Relaxed structures from a DFT study of Ru(CO) adsorbed on Ru/Si-terminated CsCl-type RuSi(110) precovered with 8.2 SiCl per nm²

They can include metastable forms and reference structures, such as a clean host or a free molecule. Learned potentials proposed many of the starting structures, and made any amorphous part.

A slab (CCl8ORu33Si40), relaxed in rev-vdW-DF2 with the first 32 atoms held:
83
Lattice="10.1525 0 0 -3.3842 9.5719 0 0 0 25" pbc="T T F"
Ru 0.846 1.196 6
Si 3.384 1.196 6
Ru 5.922 1.196 6
Si 8.46 1.196 6
Si 0 3.59 6
Ru 2.538 3.59 6
Si 5.076 3.59 6
Ru 7.614 3.59 6
Ru -0.846 5.982 6
Si 1.692 5.982 6
Ru 4.23 5.982 6
Si 6.768 5.982 6
Si -1.692 8.375 6
Ru 0.846 8.375 6
Si 3.384 8.375 6
Ru 5.922 8.375 6
Si 0 0 8.072
Ru 2.538 0 8.072
Si 5.076 0 8.072
Ru 7.614 0 8.072
Ru -0.846 2.393 8.072
Si 1.692 2.393 8.072
Ru 4.23 2.393 8.072
Si 6.768 2.393 8.072
Si -1.692 4.786 8.072
Ru 0.846 4.786 8.072
Si 3.384 4.786 8.072
Ru 5.922 4.786 8.072
Ru -2.538 7.179 8.072
Si 0 7.179 8.072
Ru 2.538 7.179 8.072
Si 5.076 7.179 8.072
Ru 0.84 1.187 10.135
Si 3.419 1.185 10.125
Si 8.452 1.207 10.148
Si -0.023 3.616 10.125
Ru 2.538 3.59 10.117
Si 5.099 3.563 10.125
Si 1.657 5.995 10.126
Ru 4.237 5.992 10.135
Si 6.777 5.972 10.149
Si -1.678 8.372 10.148
Si 3.37 8.379 10.148
Ru 5.913 1.203 10.174
Ru 7.615 3.589 10.176
Ru -0.837 5.976 10.174
Ru 0.846 8.376 10.176
Ru 5.922 8.376 10.158
Si 1.682 2.375 12.007
Si 3.395 4.805 12.007
Si 0.009 0.014 12.206
Ru 7.572 0.022 12.249
Ru -2.497 7.157 12.249
Si 5.068 7.164 12.208
Ru 2.568 0.004 12.298
Si 5.071 0.023 12.293
Ru 4.235 2.397 12.311
Si 6.747 2.393 12.287
Ru 9.297 2.412 12.296
Si -1.67 4.787 12.288
Ru 0.841 4.781 12.31
Ru 5.932 4.766 12.296
Si 0.006 7.156 12.293
Ru 2.509 7.175 12.298
Si 2.731 1.715 14.15
Si 0.707 3.121 14.149
Si 4.369 4.057 14.149
Si 2.345 5.462 14.149
Si 8.634 1.137 14.2
Si 6.594 6.044 14.199
Si 3.507 8.208 14.203
Si -1.812 8.543 14.202
Ru 5.923 8.377 14.264
Cl 7.497 1.964 15.704
Cl 7.732 5.216 15.703
Cl -0.677 7.798 15.747
Cl 2.371 8.954 15.746
Cl 3.072 1.339 16.162
Cl 0.224 3.206 16.171
Cl 4.854 3.974 16.17
Cl 2.005 5.841 16.162
C 5.932 8.375 16.178
O 5.941 8.375 17.328

A slab (CCl8ORu33Si40), relaxed in rev-vdW-DF2 with the first 32 atoms held:
83
Lattice="10.1525 0 0 -3.3842 9.5719 0 0 0 25" pbc="T T F"
Ru 0.846 1.196 6
Si 3.384 1.196 6
Ru 5.922 1.196 6
Si 8.46 1.196 6
Si 0 3.59 6
Ru 2.538 3.59 6
Si 5.076 3.59 6
Ru 7.614 3.59 6
Ru -0.846 5.982 6
Si 1.692 5.982 6
Ru 4.23 5.982 6
Si 6.768 5.982 6
Si -1.692 8.375 6
Ru 0.846 8.375 6
Si 3.384 8.375 6
Ru 5.922 8.375 6
Si 0 0 8.072
Ru 2.538 0 8.072
Si 5.076 0 8.072
Ru 7.614 0 8.072
Ru -0.846 2.393 8.072
Si 1.692 2.393 8.072
Ru 4.23 2.393 8.072
Si 6.768 2.393 8.072
Si -1.692 4.786 8.072
Ru 0.846 4.786 8.072
Si 3.384 4.786 8.072
Ru 5.922 4.786 8.072
Ru -2.538 7.179 8.072
Si 0 7.179 8.072
Ru 2.538 7.179 8.072
Si 5.076 7.179 8.072
Ru 0.846 1.195 10.119
Si 3.406 1.182 10.096
Si 8.463 1.199 10.113
Si -0.021 3.605 10.096
Si 6.77 5.982 10.122
Si -1.691 8.379 10.113
Si 3.383 8.377 10.122
Ru 5.903 1.204 10.186
Ru 2.557 3.616 10.168
Si 5.076 3.583 10.152
Ru 7.597 3.602 10.179
Ru -0.833 5.966 10.187
Si 1.687 5.98 10.151
Ru 4.226 5.976 10.215
Ru 0.864 8.363 10.179
Ru 5.918 8.369 10.16
Si 1.697 2.399 11.991
Si 0.01 0.014 12.171
Ru 2.547 0.016 12.235
Ru -0.833 2.408 12.234
Si 6.811 2.357 12.173
Si 3.39 4.794 12.249
Si 5.055 7.148 12.235
Si -0.048 7.207 12.172
Si 5.067 0.018 12.271
Ru 7.598 0.01 12.25
Si -1.671 4.784 12.272
Ru -2.523 7.166 12.251
Ru 4.227 2.38 12.383
Ru 0.837 4.779 12.383
Ru 5.949 4.756 12.374
Ru 2.502 7.196 12.373
Si 8.634 1.19 14.149
Si 2.644 1.611 14.147
Si 0.639 3.031 14.148
Si -1.753 8.533 14.149
Si 5.29 3.395 14.194
Si 1.439 6.121 14.193
Si 6.596 6.111 14.23
Si 3.564 8.257 14.229
Ru 5.96 8.427 14.323
Cl 7.193 2.198 15.435
Cl -0.32 7.506 15.434
Cl 7.558 5.398 15.926
Cl 2.569 8.928 15.922
Cl 4.661 3.901 16.093
Cl 2.138 5.695 16.088
Cl 2.992 1.124 16.163
Cl 0.068 3.203 16.164
C 5.927 8.385 16.23
O 5.914 8.371 17.381

A slab (CCl8ORu33Si40), relaxed in rev-vdW-DF2 with the first 32 atoms held:
83
Lattice="10.1525 0 0 -3.3842 9.5719 0 0 0 25" pbc="T T F"
Ru 0.846 1.196 6
Si 3.384 1.196 6
Ru 5.922 1.196 6
Si 8.46 1.196 6
Si 0 3.59 6
Ru 2.538 3.59 6
Si 5.076 3.59 6
Ru 7.614 3.59 6
Ru -0.846 5.982 6
Si 1.692 5.982 6
Ru 4.23 5.982 6
Si 6.768 5.982 6
Si -1.692 8.375 6
Ru 0.846 8.375 6
Si 3.384 8.375 6
Ru 5.922 8.375 6
Si 0 0 8.072
Ru 2.538 0 8.072
Si 5.076 0 8.072
Ru 7.614 0 8.072
Ru -0.846 2.393 8.072
Si 1.692 2.393 8.072
Ru 4.23 2.393 8.072
Si 6.768 2.393 8.072
Si -1.692 4.786 8.072
Ru 0.846 4.786 8.072
Si 3.384 4.786 8.072
Ru 5.922 4.786 8.072
Ru -2.538 7.179 8.072
Si 0 7.179 8.072
Ru 2.538 7.179 8.072
Si 5.076 7.179 8.072
Ru 0.846 1.196 10.119
Si 3.405 1.18 10.096
Si 8.464 1.202 10.113
Si -0.02 3.606 10.096
Si 6.769 5.981 10.122
Si -1.693 8.377 10.114
Si 3.384 8.379 10.122
Ru 5.904 1.204 10.186
Ru 2.559 3.615 10.168
Si 5.075 3.582 10.152
Ru 7.594 3.605 10.182
Ru -0.832 5.965 10.187
Si 1.688 5.981 10.15
Ru 4.226 5.977 10.214
Ru 0.86 8.365 10.177
Ru 5.92 8.368 10.161
Si 1.696 2.399 11.99
Si 0.01 0.015 12.172
Ru 2.538 0.011 12.238
Ru 7.607 0.02 12.248
Ru -0.832 2.419 12.232
Si 6.811 2.358 12.178
Si 3.39 4.794 12.248
Si -0.048 7.206 12.168
Si 5.053 7.151 12.234
Si 5.066 0.017 12.268
Si -1.67 4.786 12.276
Ru -2.529 7.155 12.254
Ru 4.227 2.368 12.384
Ru 0.85 4.783 12.381
Ru 5.937 4.752 12.383
Ru 2.504 7.208 12.365
Si 8.653 1.195 14.149
Si 2.637 1.606 14.147
Si 0.644 3.041 14.148
Si -1.749 8.513 14.149
Si 5.274 3.388 14.196
Si 1.445 6.135 14.19
Si 6.581 6.111 14.239
Si 3.561 8.271 14.221
Ru 5.959 8.43 14.324
Cl -0.303 7.456 15.425
Cl 7.25 2.199 15.45
Cl 2.545 8.962 15.894
Cl 7.52 5.409 15.952
Cl 4.672 3.821 16.12
Cl 2.219 5.712 16.059
Cl 2.941 1.083 16.164
Cl 0.095 3.264 16.163
C 5.908 8.416 16.231
O 5.884 8.42 17.382

A slab (Cl8Ru32Si40), relaxed in rev-vdW-DF2 with the first 32 atoms held:
80
Lattice="10.1525 0 0 -3.3842 9.5719 0 0 0 25" pbc="T T F"
Ru 0.846 1.196 6
Si 3.384 1.196 6
Ru 5.922 1.196 6
Si 8.46 1.196 6
Si 0 3.59 6
Ru 2.538 3.59 6
Si 5.076 3.59 6
Ru 7.614 3.59 6
Ru -0.846 5.982 6
Si 1.692 5.982 6
Ru 4.23 5.982 6
Si 6.768 5.982 6
Si -1.692 8.375 6
Ru 0.846 8.375 6
Si 3.384 8.375 6
Ru 5.922 8.375 6
Si 0 0 8.072
Ru 2.538 0 8.072
Si 5.076 0 8.072
Ru 7.614 0 8.072
Ru -0.846 2.393 8.072
Si 1.692 2.393 8.072
Ru 4.23 2.393 8.072
Si 6.768 2.393 8.072
Si -1.692 4.786 8.072
Ru 0.846 4.786 8.072
Si 3.384 4.786 8.072
Ru 5.922 4.786 8.072
Ru -2.538 7.179 8.072
Si 0 7.179 8.072
Ru 2.538 7.179 8.072
Si 5.076 7.179 8.072
Ru 0.846 1.196 10.116
Si -0.032 3.612 10.145
Ru 2.538 3.59 10.116
Si 5.108 3.567 10.145
Ru 4.23 5.982 10.116
Si -1.66 8.353 10.144
Si 3.352 8.397 10.145
Ru 5.922 8.376 10.116
Si 3.42 1.172 10.164
Ru 5.923 1.196 10.194
Si 8.425 1.221 10.164
Ru 7.615 3.589 10.194
Ru -0.846 5.982 10.194
Si 1.657 6.007 10.164
Si 6.804 5.958 10.164
Ru 0.846 8.376 10.193
Si 10.128 0.017 12.013
Si 1.717 2.376 12.013
Si 3.36 4.805 12.013
Si 5.102 7.161 12.014
Si 5.066 0.009 12.34
Ru -0.836 2.401 12.312
Ru 4.237 2.408 12.311
Si 6.78 2.385 12.34
Ru 0.839 4.769 12.31
Ru 5.912 4.778 12.312
Si 8.45 4.795 12.341
Ru -2.532 7.195 12.31
Si 0.011 7.17 12.34
Ru 2.548 7.187 12.31
Ru -0.856 9.563 12.309
Ru 4.223 9.555 12.311
Si 9.02 0.799 14.167
Si 2.824 1.592 14.167
Si 0.77 3.047 14.197
Si 4.306 4.132 14.196
Si 2.252 5.586 14.167
Si 6.209 6.382 14.167
Si 4.152 7.831 14.196
Si -2.458 8.919 14.194
Cl 3.88 0.845 15.801
Cl 7.967 1.544 15.804
Cl 7.263 5.636 15.803
Cl 1.197 6.336 15.8
Cl 0.402 3.307 16.222
Cl 4.675 3.873 16.221
Cl 3.793 8.086 16.222
Cl -2.099 8.666 16.223
